Computed values

According to PBE, an atomically thin sheet of ordered Sn1.5Ge1.5H (H → Cl in the outermost H layer) has a vacuum work function of 5.77 eV.

At the PBEsol level, the (100) surface of TaNi3 [Pmmn] (4.3 Å film) shows a vacuum work function of 4.81 eV.